DFT results

1. RuCuNiPt [Pmmm, orthorhombic]: WC (remark: doubtful: it includes the strain energy of another functional's geometry) E_mix (ref. PtNiCu2 and PtNiRu2, both P4/mmm) 134.2 meV per atom